{"compound": "anatase TiO2", "system": "Ni(Ti), charge +1, spin 1/2, about Cs symmetry, nucleus: Ni with 6 O at 1.84 to 1.88 Å, part of the defect, 1.84 Å from the atom with the most spin", "method": "DD-PBE0 on HSE06 geometries", "remark": "transition-metal guests' couplings missed their lab check; a lower, rearranged state exists", "isotropic ⁶¹Ni hyperfine coupling a [MHz]": 17.0, "axial ⁶¹Ni hyperfine coupling b (A∥ = a + 2b) [MHz]": 3.88}